## Zn5S3SeTe (Imm2), (100) surface, 5.9 Å film
PET-OMat-S (machine-learned potential) results
surface energy γ: 0.34 J m⁻²